DFT results

compound	space group	case	method	remark	result
InxCo1−xSb (x = 0.938)	F-43m	random solid solution	r2SCAN+rVV10	-	mean nearest-neighbour In–Sb distance 2.82 angstrom; mean nearest-neighbour Co–Sb distance 2.57 angstrom
Y2Se3	Fddd	Y vacancy defect, Wyckoff position 16g (0.12, 0.12, 0.38), chemical potential limit giving the lowest defect formation energy	r2SCAN+rVV10 with HSE06 band edges	further charges may be stable	defect formation energy E^f for a mid-gap Fermi level 2.58 eV